Computed values

strontium mercury ruthenium oxide (SrHgRuO₅) (space group P6₃/m, #176) by r2SCAN meta-GGA => n(Hg 5d) per atom summed over filled states 9.7, occupied Hg 5d band center relative to the valence band maximum -5.59 eV, n(Ru 4d) per atom summed over filled states 5.4, occupied Ru 4d band center relative to the valence band maximum -4.98 eV, n(O 2p) per atom summed over filled states 4.9, occupied O 2p band center relative to the valence band maximum -3.02 eV
Y2Sc3Ga4 (space group P21/c) by r2SCAN meta-GGA => minimum Ga–Ga interatomic distance 2.57 Å, shortest Sc–Ga bond length 2.79 Å, shortest Y–Ga bond length 2.99 Å
Y₅MgAl₃ intermetallic (space group P6₃/mcm, #193) by r2SCAN meta-GGA => reflectivity (450 nm) 44 %, reflectivity (550 nm) 47 %, reflectivity (633 nm) 48 %, reflectivity (650 nm) 50 %
RhPd₃Pt₄ intermetallic (space group Immm, #71) by r2SCAN meta-GGA => unscreened Drude plasma energy 7.34 eV, lowest bare plasma energy over all polarisations 5.99 eV, position of the lowest plasmon resonance 23.12 eV, plasmonic figure of merit −ε′/ε″ at 633 nm 1.5, solar absorptivity of the opaque material 17 %, T_lum (film thickness 10 nm) 20 %